Computed values

LC-ωPBE-D3(BJ)/SMD//B3LYP-D4 predicts that GaCl₂(H₂O)–AsH₂ + H₃O⁺(aq) (Ga–As acid hydrolysis, GaAs cluster model) (3 additional explicit water molecules, 1 M etchant, hydrolysis) (remark: this method missed its lab check; the change with temperature is unreliable; the metal has fewer neighbors than in many solids, so may react far more easily than its film; the metal may hold too few waters; ωB97M-V's barriers on metals are below measured ones) has a decadic logarithm of the Eyring–Polanyi rate per bond in s⁻¹ at 80 °C with etchant at 1 mol dm⁻³ of 3.6 and a decadic logarithm of the Eyring–Polanyi rate per bond in s⁻¹ at 160 °C with etchant at 1 mol dm⁻³ of 3.4.
r²SCAN-D4/SMD//B3LYP-D4 predicts that the aqueous cleavage of the Si-C bond of Si(CH3)2(OH)-CH3 (a cluster model of a low-k organosilicate) by acid hydrolysis with H3O⁺ (3 further explicit waters, etchant at 1 mol/L, dissociative path) (remark: this method missed its lab check; the change with temperature is unreliable; probably too high, as the hydronium must stay beside the bond) has a decadic logarithm of the Eyring–Polanyi rate per bond in s⁻¹ at 80 °C with etchant at 1 mol dm⁻³ of -10.1 and a decadic logarithm of the Eyring–Polanyi rate per bond in s⁻¹ at 160 °C with etchant at 1 mol dm⁻³ of -7.6.